First-principles data

| compound | symmetry | theory | result |
|---|---|---|---|
| Y8P3Se4S | R-3m | r2SCAN | free-carrier plasma frequency 3.84 eV; RMS Fermi velocity 6.33 ×10⁵ m/s; product of electrical resistivity ρ and carrier mean free path λ 22.6 ×10⁻¹⁶ Ω m²; ωp,min 3.23 eV; plasma frequency along the direction where it is highest 4.11 eV; ρλ product along the best axis 20.0 ×10⁻¹⁶ Ω m² |
| ZnGa4Al7 | P-3m1 | r2SCAN | free-carrier plasma frequency 10.33 eV; RMS Fermi velocity 13.5 ×10⁵ m/s; product of electrical resistivity ρ and carrier mean free path λ 6.58 ×10⁻¹⁶ Ω m²; ωp,min 10.21 eV; plasma frequency along the direction where it is highest 10.39 eV; ρλ product along the best axis 6.35 ×10⁻¹⁶ Ω m² |
| CuInCr4Te8 | F-43m | r²SCAN+rVV10 | free-carrier plasma frequency 0.59 eV; RMS Fermi velocity 2.50 ×10⁵ m/s; product of electrical resistivity ρ and carrier mean free path λ 438 ×10⁻¹⁶ Ω m²; transport spin polarization Pt -42 % |
| NiCa4Ba2 | I4/mmm | r2SCAN | free-carrier plasma frequency 1.61 eV; RMS Fermi velocity 3.13 ×10⁵ m/s; product of electrical resistivity ρ and carrier mean free path λ 64.0 ×10⁻¹⁶ Ω m²; ωp,min 1.46 eV; plasma frequency along the direction where it is highest 1.68 eV; ρλ product along the best axis 60.5 ×10⁻¹⁶ Ω m² |
| Au2PdMn2 | C2/m | r2SCAN | free-carrier plasma frequency 4.00 eV; RMS Fermi velocity 5.35 ×10⁵ m/s; product of electrical resistivity ρ and carrier mean free path λ 17.7 ×10⁻¹⁶ Ω m²; ωp,min 3.39 eV; plasma frequency along the direction where it is highest 4.48 eV; ρλ product along the best axis 14.5 ×10⁻¹⁶ Ω m² |
| SnPtRhSc | F-43m | r2SCAN | free-carrier plasma frequency 5.31 eV; RMS Fermi velocity 5.77 ×10⁵ m/s; product of electrical resistivity ρ and carrier mean free path λ 10.4 ×10⁻¹⁶ Ω m² |
| Sc4BS3 | Cmmm | r2SCAN | free-carrier plasma frequency 3.73 eV; RMS Fermi velocity 6.30 ×10⁵ m/s; product of electrical resistivity ρ and carrier mean free path λ 22.4 ×10⁻¹⁶ Ω m²; ωp,min 3.56 eV; plasma frequency along the direction where it is highest 3.89 eV; ρλ product along the best axis 21.2 ×10⁻¹⁶ Ω m² |
| Ca3LaAl8 | P3m1 | r2SCAN | free-carrier plasma frequency 3.80 eV; RMS Fermi velocity 5.07 ×10⁵ m/s; product of electrical resistivity ρ and carrier mean free path λ 18.5 ×10⁻¹⁶ Ω m²; ωp,min 3.80 eV; plasma frequency along the direction where it is highest 3.82 eV; ρλ product along the best axis 18.3 ×10⁻¹⁶ Ω m² |
| Bi3Ba2 | P4/mbm | r²SCAN+rVV10 | free-carrier plasma frequency 3.14 eV; RMS Fermi velocity 5.05 ×10⁵ m/s; product of electrical resistivity ρ and carrier mean free path λ 26.6 ×10⁻¹⁶ Ω m²; ωp,min 2.60 eV; plasma frequency along the direction where it is highest 3.38 eV; ρλ product along the best axis 23.8 ×10⁻¹⁶ Ω m² |
| ZnAu6Ag5 | C2/m | r2SCAN | free-carrier plasma frequency 7.78 eV; RMS Fermi velocity 12.0 ×10⁵ m/s; product of electrical resistivity ρ and carrier mean free path λ 10.1 ×10⁻¹⁶ Ω m²; ωp,min 7.25 eV; plasma frequency along the direction where it is highest 8.18 eV; ρλ product along the best axis 9.13 ×10⁻¹⁶ Ω m² |
| Ba3Si | Pnma | r²SCAN+rVV10 | free-carrier plasma frequency 0.79 eV; RMS Fermi velocity 1.56 ×10⁵ m/s; product of electrical resistivity ρ and carrier mean free path λ 136 ×10⁻¹⁶ Ω m²; ωp,min 0.68 eV; plasma frequency along the direction where it is highest 0.85 eV; ρλ product along the best axis 118 ×10⁻¹⁶ Ω m² |
| RuNi4Mo | C2/m | r2SCAN | free-carrier plasma frequency 3.71 eV; RMS Fermi velocity 2.47 ×10⁵ m/s; product of electrical resistivity ρ and carrier mean free path λ 9.87 ×10⁻¹⁶ Ω m²; ωp,min 3.43 eV; plasma frequency along the direction where it is highest 4.03 eV; ρλ product along the best axis 8.49 ×10⁻¹⁶ Ω m² |
| CuLi2As | P63/mmc | r2SCAN | free-carrier plasma frequency 2.06 eV; RMS Fermi velocity 5.57 ×10⁵ m/s; product of electrical resistivity ρ and carrier mean free path λ 67.4 ×10⁻¹⁶ Ω m²; ωp,min 1.46 eV; plasma frequency along the direction where it is highest 2.30 eV; ρλ product along the best axis 52.0 ×10⁻¹⁶ Ω m² |
| MgLa2CSb | P4/mmm | r2SCAN | free-carrier plasma frequency 3.51 eV; RMS Fermi velocity 5.68 ×10⁵ m/s; product of electrical resistivity ρ and carrier mean free path λ 23.2 ×10⁻¹⁶ Ω m²; ωp,min 3.11 eV; plasma frequency along the direction where it is highest 4.18 eV; ρλ product along the best axis 17.5 ×10⁻¹⁶ Ω m² |
| Lu5Rh3 | P63/mcm | r2SCAN | free-carrier plasma frequency 2.55 eV; RMS Fermi velocity 2.99 ×10⁵ m/s; product of electrical resistivity ρ and carrier mean free path λ 26.3 ×10⁻¹⁶ Ω m²; ωp,min 2.46 eV; plasma frequency along the direction where it is highest 2.73 eV; ρλ product along the best axis 22.2 ×10⁻¹⁶ Ω m² |
| SrNi2RhGa4 | R-3m | r2SCAN | free-carrier plasma frequency 4.33 eV; RMS Fermi velocity 5.45 ×10⁵ m/s; product of electrical resistivity ρ and carrier mean free path λ 15.2 ×10⁻¹⁶ Ω m²; ωp,min 2.08 eV; plasma frequency along the direction where it is highest 5.10 eV; ρλ product along the best axis 11.4 ×10⁻¹⁶ Ω m² |
| Sn2Mg2Ba | P4/nmm | r2SCAN | free-carrier plasma frequency 4.28 eV; RMS Fermi velocity 10.2 ×10⁵ m/s; product of electrical resistivity ρ and carrier mean free path λ 31.3 ×10⁻¹⁶ Ω m²; ωp,min 0.52 eV; plasma frequency along the direction where it is highest 5.23 eV; ρλ product along the best axis 21.1 ×10⁻¹⁶ Ω m² |
| Al4CuSc5 | P4/mmm | r2SCAN | free-carrier plasma frequency 3.24 eV; RMS Fermi velocity 3.73 ×10⁵ m/s; product of electrical resistivity ρ and carrier mean free path λ 19.7 ×10⁻¹⁶ Ω m²; ωp,min 2.88 eV; plasma frequency along the direction where it is highest 3.41 eV; ρλ product along the best axis 18.5 ×10⁻¹⁶ Ω m² |
| Mg2BaSi2 | P4/nmm | r2SCAN | free-carrier plasma frequency 3.15 eV; RMS Fermi velocity 7.56 ×10⁵ m/s; product of electrical resistivity ρ and carrier mean free path λ 42.8 ×10⁻¹⁶ Ω m²; ωp,min 0.71 eV; plasma frequency along the direction where it is highest 3.83 eV; ρλ product along the best axis 29.4 ×10⁻¹⁶ Ω m² |
| CaInAs | P4/nmm | r²SCAN+rVV10 | free-carrier plasma frequency 3.58 eV; RMS Fermi velocity 6.88 ×10⁵ m/s; product of electrical resistivity ρ and carrier mean free path λ 28.1 ×10⁻¹⁶ Ω m²; ωp,min 2.40 eV; plasma frequency along the direction where it is highest 4.04 eV; ρλ product along the best axis 22.7 ×10⁻¹⁶ Ω m² |
| AlPt3Pd6 | P21/m | r2SCAN | free-carrier plasma frequency 3.49 eV; RMS Fermi velocity 2.53 ×10⁵ m/s; product of electrical resistivity ρ and carrier mean free path λ 12.0 ×10⁻¹⁶ Ω m²; ωp,min 3.37 eV; plasma frequency along the direction where it is highest 3.63 eV; ρλ product along the best axis 10.9 ×10⁻¹⁶ Ω m² |
| Ca2AgGa3 | Cm | r2SCAN | free-carrier plasma frequency 4.01 eV; RMS Fermi velocity 5.48 ×10⁵ m/s; product of electrical resistivity ρ and carrier mean free path λ 19.0 ×10⁻¹⁶ Ω m²; ωp,min 3.27 eV; plasma frequency along the direction where it is highest 4.68 eV; ρλ product along the best axis 14.3 ×10⁻¹⁶ Ω m² |
| Au5Zr | C2/m | r2SCAN | free-carrier plasma frequency 4.70 eV; RMS Fermi velocity 6.01 ×10⁵ m/s; product of electrical resistivity ρ and carrier mean free path λ 14.3 ×10⁻¹⁶ Ω m²; ωp,min 4.14 eV; plasma frequency along the direction where it is highest 5.37 eV; ρλ product along the best axis 11.5 ×10⁻¹⁶ Ω m² |
| GaWMn2 | Fm-3m | r2SCAN | free-carrier plasma frequency 3.57 eV; RMS Fermi velocity 4.18 ×10⁵ m/s; product of electrical resistivity ρ and carrier mean free path λ 17.1 ×10⁻¹⁶ Ω m²; transport spin polarization Pt 26 % |
| AlCoFe2 | P4mm | r2SCAN | free-carrier plasma frequency 3.01 eV; RMS Fermi velocity 2.43 ×10⁵ m/s; product of electrical resistivity ρ and carrier mean free path λ 19.1 ×10⁻¹⁶ Ω m²; ωp,min 0.93 eV; plasma frequency along the direction where it is highest 3.63 eV; ρλ product along the best axis 13.7 ×10⁻¹⁶ Ω m² |
| Mg4Co7Sb6 | Im-3m | r2SCAN | free-carrier plasma frequency 1.62 eV; RMS Fermi velocity 2.60 ×10⁵ m/s; product of electrical resistivity ρ and carrier mean free path λ 51.5 ×10⁻¹⁶ Ω m²; transport spin polarization Pt 12 % |
| Ca6Au2P | P21/c | r2SCAN | free-carrier plasma frequency 2.14 eV; RMS Fermi velocity 3.60 ×10⁵ m/s; product of electrical resistivity ρ and carrier mean free path λ 41.1 ×10⁻¹⁶ Ω m²; ωp,min 1.86 eV; plasma frequency along the direction where it is highest 2.27 eV; ρλ product along the best axis 36.8 ×10⁻¹⁶ Ω m² |
| GaHf2 | P63/mmc | r2SCAN | free-carrier plasma frequency 4.17 eV; RMS Fermi velocity 3.81 ×10⁵ m/s; product of electrical resistivity ρ and carrier mean free path λ 11.6 ×10⁻¹⁶ Ω m²; ωp,min 3.35 eV; plasma frequency along the direction where it is highest 5.45 eV; ρλ product along the best axis 7.45 ×10⁻¹⁶ Ω m² |
| NiCaAs | I41md | r2SCAN | free-carrier plasma frequency 3.77 eV; RMS Fermi velocity 4.71 ×10⁵ m/s; product of electrical resistivity ρ and carrier mean free path λ 16.6 ×10⁻¹⁶ Ω m²; ωp,min 3.77 eV; plasma frequency along the direction where it is highest 3.78 eV; ρλ product along the best axis 15.5 ×10⁻¹⁶ Ω m² |
| Pt2RaO6 | P-31m | r2SCAN | free-carrier plasma frequency 0.53 eV; RMS Fermi velocity 1.72 ×10⁵ m/s; product of electrical resistivity ρ and carrier mean free path λ 338 ×10⁻¹⁶ Ω m²; ωp,min 0.06 eV; plasma frequency along the direction where it is highest 0.64 eV; ρλ product along the best axis 227 ×10⁻¹⁶ Ω m² |
| ZnNiHf4 | P4/mcc | r2SCAN | free-carrier plasma frequency 3.19 eV; RMS Fermi velocity 2.43 ×10⁵ m/s; product of electrical resistivity ρ and carrier mean free path λ 12.7 ×10⁻¹⁶ Ω m²; ωp,min 3.10 eV; plasma frequency along the direction where it is highest 3.36 eV; ρλ product along the best axis 10.9 ×10⁻¹⁶ Ω m² |
| In2PtRh | P4/mmm | r2SCAN | free-carrier plasma frequency 6.39 eV; RMS Fermi velocity 9.06 ×10⁵ m/s; product of electrical resistivity ρ and carrier mean free path λ 12.0 ×10⁻¹⁶ Ω m²; ωp,min 5.28 eV; plasma frequency along the direction where it is highest 8.16 eV; ρλ product along the best axis 7.63 ×10⁻¹⁶ Ω m² |